Relaxed structures from a DFT study of the etch step (*O)SiF(CH3)2 + HF(g) + H2O(g) → *OH + H2O(g) + SiF2(CH3)2(g) (HF breaking the last Si-O back bond, with H2O as the proton's relay) on α-cristobalite SiO2(101) with 4.9 single silanols per nm²

They can include metastable forms, forms that only their symmetry keeps from distorting, and reference structures, such as a clean host or a free molecule. Many lattices were held, and may come from another functional. Learned potentials proposed many of the starting structures, and made any amorphous part.

A slab (2 C, 2 F, 24 H, 65 O and 33 Si atoms), relaxed in r2SCAN+rVV10 with the first 40 atoms held:
126
Lattice="12.8567 0 0 -2.0524 12.6918 0 0 0 27.5" pbc="T T F"
H 7.08 2.814 6
H 3.353 5.987 6
H -0.375 9.16 6
H 8.755 12.333 6
H 1.73 0.184 6.474
H 10.859 3.357 6.474
H 7.132 6.53 6.474
H 3.405 9.703 6.474
O 5.86 1.102 7.332
O 2.133 4.275 7.332
O 11.262 7.448 7.332
O 7.535 10.621 7.332
Si 6.589 2.542 7.355
Si 2.862 5.715 7.355
Si -0.866 8.888 7.355
Si 8.264 12.061 7.355
Si 2.254 0.295 7.843
O 9.267 0.518 7.773
Si 11.383 3.467 7.843
O 5.539 3.691 7.773
Si 7.656 6.64 7.843
O 1.812 6.864 7.773
Si 3.929 9.813 7.843
O 10.941 10.037 7.773
O 0 2.816 7.898
O 9.129 5.989 7.898
O 5.402 9.162 7.898
O 1.675 12.335 7.898
Si 5.232 0.017 8.345
O 2.383 1.84 8.29
Si 1.505 3.19 8.345
O 11.512 5.013 8.29
Si 10.634 6.363 8.345
O 7.785 8.186 8.29
Si 6.907 9.536 8.345
O 4.058 11.358 8.29
O 7.806 2.577 8.414
O 4.078 5.75 8.414
O 0.351 8.923 8.414
O 9.481 12.096 8.414
Si 10.778 11.239 8.848
Si 9.11 1.722 8.852
O 10.41 2.679 8.865
Si 5.378 4.892 8.853
O 6.68 5.85 8.867
Si 1.645 8.063 8.851
O 2.954 9.015 8.869
O -0.77 12.188 8.868
O 5.231 0.635 9.835
O 1.563 3.842 9.817
O 10.694 7.011 9.817
O 6.902 10.143 9.851
O 1.41 7.474 10.337
O 10.537 10.67 10.336
O 8.95 1.158 10.358
O 5.204 4.312 10.354
O 0.227 2.079 11.206
O 9.254 5.301 11.181
Si 4.665 0.385 11.322
Si 0.932 3.534 11.263
Si 10.041 6.715 11.254
Si 6.324 9.905 11.341
O 5.504 8.508 11.356
O 1.914 11.623 11.405
O -0.147 4.682 11.619
O 9.009 7.899 11.614
O 3.612 1.551 11.701
Si -1.727 10.816 11.836
O 5.333 11.108 11.764
Si 9.502 1.366 11.871
Si 5.713 4.495 11.881
Si 1.936 7.615 11.859
O -0.26 10.154 11.887
O 3.411 6.96 11.976
O 10.975 0.748 12.066
O 7.196 3.895 12.095
O 9.606 2.93 12.269
Si 8.739 4.287 12.341
O 5.804 6.054 12.303
O 2.081 9.158 12.307
O -1.579 12.363 12.276
O 5.898 0.5 12.361
Si 12.527 1.068 12.353
O 2.097 3.594 12.382
O 11.197 6.705 12.382
Si 4.913 7.401 12.367
O 7.529 9.889 12.421
Si 1.226 10.533 12.397
O 8.483 0.594 12.85
Si 3.398 2.728 12.797
Si -0.358 5.819 12.754
O 0.93 6.796 12.83
Si 8.858 9.032 12.759
O 10.127 10.022 12.825
Si 5.139 12.324 12.81
O 4.699 3.691 12.851
O -0.119 1.785 13.803
O 8.929 5.022 13.789
O 5.004 8.068 13.856
O 1.103 11.076 13.907
H 0.766 1.704 14.188
H 9.825 4.973 14.158
O -0.714 5.107 14.175
H 8.676 7.335 14.206
O 8.673 8.303 14.21
O 3.029 2.126 14.257
H -0.398 4.202 14.297
H 1.788 11.6 14.341
O 4.838 11.765 14.298
H 4.747 7.52 14.603
H 3.645 1.514 14.684
H 6.843 2.167 14.856
H 6.013 9.516 14.961
F 4.79 0.153 15.299
H 7.448 9.106 15.287
O 6.695 9.616 15.642
Si 4.341 12.583 15.634
C 7.091 1.589 15.753
H 7.031 11.075 15.837
H 8.176 1.548 15.851
F 7.166 12.029 15.997
H 6.678 2.12 16.615
H 3.808 10.548 16.866
C 4.297 11.495 17.111
H 5.298 11.281 17.486
H 3.719 11.972 17.908
